Simulation summary

P3Te2O12 [R-3] by r2SCAN -> nearest neighbours (P–O) 1.50 Å, nearest neighbours (Te–O) 2.00 Å
La4GaN2 [Cmcm] by r2SCAN -> nearest neighbours (La–N) 2.51 Å, nearest neighbours (La–Ga) 3.04 Å
Ca8AuZn2 [C2/m] by r2SCAN -> nearest neighbours (Ca–Zn) 3.05 Å, nearest neighbours (Ca–Au) 3.15 Å
K6I2Br3 [C2/m] by r2SCAN+rVV10 -> nearest neighbours (K–Br) 3.28 Å, nearest neighbours (K–I) 3.46 Å
Na2BiCl6 [C2/m] by r2SCAN+rVV10 -> nearest neighbours (Bi–Cl) 2.61 Å, nearest neighbours (Na–Cl) 2.77 Å
Sr8MgAl2 [Immm] by r2SCAN -> nearest neighbours (Sr–Sr) 3.42 Å, nearest neighbours (Sr–Al) 3.54 Å, nearest neighbours (Sr–Mg) 3.64 Å
Ba4Rh [P2/m] by r2SCAN+rVV10 -> nearest neighbours (Ba–Rh) 2.97 Å
LaTaN3 [C2/m] by r2SCAN -> nearest neighbours (N–N) 1.25 Å, nearest neighbours (Ta–N) 2.00 Å, nearest neighbours (La–N) 2.42 Å